tetragonal MnIr(101) grown on orthorhombic YAlO₃(110), coincidence cell 3 / r2SCAN+rVV10 (remark: this method failed a lab check: work of separation) / W_sep 1.27 J/m²
cubic Ni(100) contact to cubic NaCl(100) / r2SCAN+rVV10 with HSE06 band edges (remark: this method failed a lab check: a barrier's change between two metals on one substrate) / n-type barrier height 2.07 eV / p-type barrier height 4.62 eV
trigonal MgI₂(0001) grown on orthorhombic HfGeTe₄(010) / r2SCAN+rVV10 / W_sep 0.154 J/m² / d_min (film–substrate) 3.75 Å / interface dipole -0.129 eV
cubic CuI(110) grown on orthorhombic CaPtO₃(110) / r2SCAN+rVV10 / W_sep 0.895 J/m² / d_min (film–substrate) 1.84 Å / interface dipole -0.0777 eV
phosphorene monolayer contacted by Mg(0001) / r2SCAN+rVV10 with HSE06 band edges (remark: this method failed a lab check: a barrier's change between two contacts, against spectra) / n-type barrier height 0.316 eV / p-type barrier height 1.20 eV
Cr₅B₆ (#65) / r2SCAN / mass per unit volume 6.07 g cm⁻³ / energy relative to competing phases 14 meV atom⁻¹ / crystal binding energy relative to isolated atoms 5.35 eV atom⁻¹ / density of states at the Fermi energy 0.47 per eV per atom
trigonal MgI₂(0001) grown on monoclinic TiS₃(001) / r2SCAN+rVV10 / W_sep 0.228 J/m² / d_min (film–substrate) 3.66 Å / interface dipole -0.0671 eV
1L-SiH/1L-BiOI / HSE06 with r2SCAN's spin-orbit shift / theoretical Eg(BiOI) 2.01 eV / theoretical Eg(SiH) 2.91 eV